{"formula": "amorphous Si₀.₉₄Y₀.₀₆O₁.₀₉N₀.₅₈₇", "xc": "r²SCAN+rVV10", "remark": "a learned potential made the glass", "dens. [g/cm^3]": 2.81}
{"formula": "amorphous 55GeO₂–45TiO₂ (mol%)", "xc": "DFT (r2SCAN)", "remark": "a learned potential made the glass", "static dielectric constant ε0": 11.823}